OH-terminated amorphous SiO2 (4.1 OH nm⁻²), reaction [C5H9O2]* + HfCl4 → Cl* + [C5H9O2]HfCl3 at a full inhibitor layer of pivalic acid (bound by tBuCOOH + OH* → C5H9O2* + H2O; 2.8 per nm²), 1.45 nm² periodic slab model by optB88-vdW//r²SCAN+rVV10 (remark: not checked against measurements; a higher saddle may lie on the way; one patch of a glass that a learned potential made; the slab has a lower form) -> transition-state energy (relative to the separated reactants) -0.08 eV, activation barrier (from the adsorbed state) 1.09 eV